Computed values

MgPt5Ga (space group P4/mmm), As substituting for Ga, 1 in 4
functional: HSE06
energy of substitution: -0.34 eV

Sc4Sb3Se (space group Pmm2), S atom occupying a Se lattice site (S_Se), 1-in-4 replacement
functional: HSE06
energy of substitution: -0.02 eV

RuCo2NiAl4 (space group P4/mmm), Mn substituting for Ru, 1 in 4
functional: HSE06
remark: doubtful: the cells may be in different spin or electronic states, so their differences needn't come from the stated change
energy of substitution: -0.29 eV

La3RhAl3Sn2 (space group P31m), Sb substituting for Sn, 1 in 6
functional: r²SCAN
energy of substitution: -0.52 eV

Cd6SeTe5 (space group P1), I atom occupying a Se lattice site (I_Se), 1-in-4 replacement
functional: vdW-DF2
remark: doubtful: it includes the strain energy of another functional's geometry
energy of substitution: 0.11 eV

V4MoAl (space group P4/mmm), Zn atom occupying an Al lattice site (Zn_Al), 1-in-4 replacement
functional: r²SCAN
energy of substitution: 0.60 eV

In5GaSb6 (space group P1), Sn substituting for In (site 2 of 3), 1 in 15
functional: PBEsol
remark: doubtful
energy of substitution: 0.53 eV

HfZrCTe (space group P-3m1), W atom occupying a Hf lattice site (W_Hf), 1-in-8 replacement
functional: BEEF-vdW
remark: doubtful: it includes the strain energy of another functional's geometry
energy of substitution: 2.63 eV

Pt2Ge (space group P31m), Au substituting for Pt (11-fold site), 1 in 18
functional: r²SCAN
energy of substitution: 0.46 eV

Ag2CdSiS2Se2 (space group C2), Ca atom occupying an Ag lattice site (Ca_Ag), 1-in-8 replacement
functional: r2SCAN+D3(BJ)-ATM
energy of substitution: -2.16 eV

TiVMo2N4 (space group P-6m2), S atom occupying a N lattice site (S_N) (next to 3 Mo and 3 V), 1-in-16 replacement
functional: HSE06
remark: doubtful: it includes the strain energy of another functional's geometry
energy of substitution: 1.62 eV

ZnIn2SnO6 (space group R3), Bi atom occupying a Sn lattice site (Bi_Sn), 1-in-7 replacement
functional: HSE06
remark: doubtful: it includes the strain energy of another functional's geometry
energy of substitution: 3.19 eV

MgGa2Te4 (space group I-4), Bi substituting for Mg, 1 in 5
functional: r2SCAN+D3(BJ)
remark: doubtful: a missing or small moment may come from starting with too little spin, or none
energy of substitution: 3.22 eV

ordered ZnSn0.5Ge0.5As2 (space group I-4), Si atom occupying a Sn lattice site (Si_Sn), 1-in-5 replacement
functional: HSE06
energy of substitution: -0.01 eV

WPt2 (space group Immm), Mg atom occupying a W lattice site (Mg_W), 1-in-9 replacement
functional: PET-MAD-S 1.6 (machine-learned potential)
energy of substitution: -0.72 eV

SnSi9 (space group I-4), Al substituting for Sn, 1 in 4
functional: WC
remark: doubtful: it includes the strain energy of another functional's geometry
energy of substitution: 0.36 eV

Ca2Pd4ZnGe3 (space group P-4m2), In atom occupying a Pd lattice site (In_Pd) (site 1 of 3), 1-in-16 replacement
functional: r²SCAN
energy of substitution: 0.99 eV

Ta2NbMo2S10 (space group P1), I substituting for S (site 5 of 10), 1 in 20
functional: optB86b-vdW
remark: doubtful: it includes the strain energy of another functional's geometry
energy of substitution: 0.37 eV

zinc-blende GaN (space group F-43m), Mn substituting for Ga, 1 in 16
functional: PET-OMat-S (machine-learned potential)
energy of substitution: 1.63 eV

Ag5Cu4 (space group R3), Cd atom occupying an Ag lattice site (Cd_Ag) (site 1 of 3), 1-in-20 replacement
functional: MS0
remark: doubtful: it includes the strain energy of another functional's geometry
energy of substitution: -0.16 eV

Sr2PtNiO6 (space group R-3), Ba atom occupying a Sr lattice site (Ba_Sr), 1-in-6 replacement
functional: r²SCAN
remark: doubtful: the cell isn't fully relaxed
energy of substitution: -0.23 eV

GaBP2 (space group Pmc2_1), Hg atom occupying a Ga lattice site (Hg_Ga), 1-in-8 replacement
functional: LDA
remark: doubtful: it includes the strain energy of another functional's geometry
energy of substitution: 1.35 eV

NaAgF2 (space group R-3m), Hg atom occupying a Na lattice site (Hg_Na), 1-in-7 replacement
functional: LDA
remark: doubtful: it includes the strain energy of another functional's geometry
energy of substitution: 4.59 eV

Cs2NbClI5 (space group I4mm), Br atom occupying a Cl lattice site (Br_Cl), 1-in-4 replacement
functional: HSE06
energy of substitution: 0.40 eV

Ta2NbMoS8 (space group Pmm2), Te atom occupying a S lattice site (Te_S) (next to 2 Mo and 1 Ta), 1-in-16 replacement
functional: r²SCAN
remark: doubtful: it includes the strain energy of another functional's geometry
energy of substitution: 0.99 eV

Hf3Zr2C2N3 (space group Cm), Cl atom occupying a C lattice site (Cl_C) (next to 3 Hf and 3 Zr), 1-in-6 replacement
functional: rev-vdW-DF2
remark: doubtful: it includes the strain energy of another functional's geometry
energy of substitution: 1.88 eV

Pd6AuAg (space group P4/mmm), Pt atom occupying a Pd lattice site (Pt_Pd) (next to 4 Ag and 8 Pd), 1-in-24 replacement
functional: r²SCAN
energy of substitution: 0.02 eV

delta-Al3Ni2, Pb atom occupying an Al lattice site (Pb_Al) (11-fold site), 1-in-18 replacement
functional: PET-MAD-S 1.6 (machine-learned potential)
energy of substitution: 1.83 eV

Sr2Pd4InAs3 (space group C222), Cd atom occupying a Pd lattice site (Cd_Pd) (site 1 of 3), 1-in-12 replacement
functional: r2SCAN+rVV10
remark: doubtful: it includes the strain energy of another functional's geometry
energy of substitution: 0.52 eV

V4C2PS (space group P-6m2), N substituting for C, 1 in 8
functional: PET-OMAD-S (machine-learned potential)
energy of substitution: -1.14 eV

famatinite Cu3SbS4 (space group I-42m), Se substituting for Sb, 1 in 4
functional: PBEsol
energy of substitution: 1.33 eV

6H-ZnS (space group P63mc), As substituting for Zn (site 2 of 3), 1 in 24
functional: SevenNet-0 (machine-learned potential)
energy of substitution: 2.80 eV